{"formula": "reaction Mo(C6H6)2* → Mo(cyclo[CCHCHCHCHCH])(C6H6)* + H* on Mo/N-terminated β-Mo2N(001)", "xc": "optB88-vdW//rev-vdW-DF2", "remark": "the same calculation in rev-vdW-DF2 missed its lab check", "activation barrier from the adsorbed reactant [eV]": 0.30, "energy of the transition state relative to the gas-phase reactant [eV]": -1.34}
{"formula": "zinc-blende InAs", "sg": "F4̄3m, No. 216", "case": "P substitutional on As (P_As), neutral", "xc": "HSE06 (partly with r²SCAN force constants) + T-matrix and Boltzmann transport", "remark": "the same calculation in r2SCAN missed its lab check", "threshold defect concentration (lowering the lattice thermal conductivity at 300 K by 10%) [cm⁻³]": 1.2e+20}
{"formula": "TiSi₂", "sg": "Fddd, No. 70", "case": "Hᵢ diffusion, with a the shortest axis and c the longest", "xc": "r2SCAN meta-GGA", "remark": "not checked against measurements", "migration barrier for diffusion within the (001) plane (without zero-point energy) [eV]": 0.39, "migration barrier for diffusion within the (001) plane (with zero-point energy) [eV]": 0.37}
{"formula": "O_i defect in amorphous In-Ga-Zn oxide, cation ratio In:Ga:Zn = 4:2:3", "case": "at a site where it rests at charge 0 as a peroxide ion, with O bonded to Ga at 1.92 Å, Zn at 2.08 Å, and O bonded to Zn at 1.94 Å, Zn at 1.99 Å", "xc": "DD-PBE0", "remark": "a learned potential made the glass; not checked against measurements, and a related check on crystals missed; a single hole may be bound too weakly; one site in one model", "effective correlation energy U [eV]": -0.79}
{"formula": "reaction Co(tmeda)Cl2* + SiCl3* → Co(tmeda)Cl* + SiCl4* on Co/Si-terminated CoSi(100)", "case": "tmeda: tetramethylethylenediamine", "xc": "harmonic transition-state theory on r²SCAN+rVV10//rev-vdW-DF2", "remark": "the same calculation in rev-vdW-DF2 missed its lab check on barriers; the energy of spin polarization is rev-vdW-DF2's; the saddle has no imaginary mode on a rigid slab; may be too high, as its change with spin is borrowed; the barrier may be far too high, as the path may not begin at the reactant's lowest pose; the slab's lower magnetic state isn't used", "log10 of the forward rate constant in s⁻¹ (200 °C, per site at unit coverages)": -10.5, "log10 of the forward rate constant in s⁻¹ (300 °C, per site at unit coverages)": -6.2, "log10 of the forward rate constant in s⁻¹ (400 °C, per site at unit coverages)": -3.2}
{"formula": "Ru", "sg": "Fm3̄m, No. 225", "case": "substitutional Si solute on the Ru site at a coherent (111) twin boundary", "xc": "r2SCAN meta-GGA", "remark": "not checked against measurements; the reference site may not be converged", "segregation energy (on the site nearest the fault plane, negative if bound) [eV]": 0.034, "segregation energy (on the lowest site near the fault, negative if bound) [eV]": -0.026}
{"formula": "shorted PbTiO₃-based FeCAP (P4mm phase, (001) orientation) with Pt(001) electrodes", "case": "17 cation planes thick, ending in PbO, fcc Pt strained to fit the film, abrupt single-domain model, with Ca in place of all the outermost cations at its top interface", "xc": "PBEsol on r²SCAN+rVV10 geometries", "remark": "not checked against measurements; carriers spilled into the film in r2SCAN+rVV10, so barriers and fields reflect a pinned band edge, not the interface; such voltages were far off in lab checks, mostly with the wrong sign", "built-in voltage (top electron barrier minus bottom, at zero displacement field) [V]": -0.57}
{"formula": "amorphous TiO₂ film surface with an areal OH density of 4.1/nm²", "case": "reaction O-H* + MoO2Cl2 → O-MoO2Cl* + HCl at a full inhibitor layer of 3-hexyne (bound by hexyne + H* → C6H11*; 2.7 per nm²), less one molecule per cell,, 1.46 nm² cell", "xc": "r²SCAN+rVV10", "remark": "not checked against measurements; one patch of a glass that a learned potential made", "reaction energy (from the separated reactants to the adsorbed products) [eV]": -0.96}
{"formula": "amorphous InGaZnO4 of low density (5.24 g/cm³)", "case": "O vacancy (charge +1; the missing O was bonded to 1 In, 1 Ga and 1 Zn; nearest metals In at 1.8 Å, Zn at 2.1 Å, Ga at 2.8 Å, In at 3.0 Å and Ga at 3.3 Å)", "xc": "LAK on r²SCAN geometries", "remark": "not checked against measurements; a learned potential made the glass; this form is never the stable one in HSE06", "standard deviation of the whole ESR pattern from In, Ga and H hyperfine splittings [mT]": 500.1, "standard deviation of the whole ESR pattern from In, Ga and H hyperfine splittings (without the nucleus that adds most) [mT]": 9.2, "participation ratio of the spin (as a share of a cell of about 170 atoms)": 0.030}
{"formula": "the hcp Ru(0001) / 6 atomic planes of rock-salt TiN(001) / hcp Ru(0001) junction", "case": "listed from the bottom up, matched at 16:11:16 surface cells, strained by up to 2.1%, each crystal's close-packed rows turned from the last one's by 4° then 4°", "xc": "r2SCAN meta-GGA", "remark": "an idealized interface; a lower structure may exist", "net Bader charge per area of the lower Ru [e/nm²]": -1.4, "net Bader charge per area of the TiN [e/nm²]": 2.7, "net Bader charge per area of the upper Ru [e/nm²]": -1.4}
{"formula": "lithium- and niobium-codoped wurtzite GaN, with 12.5% and 12.5% of cation sites occupied, respectively", "case": "stress-free, one quasi-random Ga36Li6Nb6N48 cell", "xc": "DFT-LDA", "remark": "not checked against measurements", "lattice constant a [Å]": 3.220, "lattice constant c [Å]": 5.046}
{"formula": "CCO/Ni(111)", "xc": "rev-vdW-DF2", "net Bader charge on the adsorbate [e]": -0.48, "work function change on adsorption (one adsorbate per 0.85 nm²) [eV]": 0.17, "highest harmonic wavenumber of the adsorbate [cm-1]": 2074}